Simulation summary

| Crystal | Case | Functional | Remark | Lower bound on the transition state's imaginary frequency [cm-1] |
|---|---|---|---|---|
| α-cristobalite SiO2(101) with 4.9 single silanols per nm² | reaction O-Ge(OMe)3* + Se(SiMe3)2 → O-Ge(OMe)2(Se(SiMe3))* + SiMe3(OMe) (ligand swap with a co-reactant; following O-H* + Ge(OMe)4 → O-Ge(OMe)3* + MeOH; the grafted Ge is bonded to one O of the surface), 1.63 nm² cell | r²SCAN+rVV10 | so low a frequency is only rough | 37 |
| bare Si(100) in the buckled-dimer p(2×2) phase | reaction SiH2(NHtBu)2 → SiH2(NHtBu)* + NHtBu* (dissociative adsorption), cell area 1.18 nm² | r²SCAN+rVV10 | crowded by its periodic images; so low a frequency is only rough | 79 |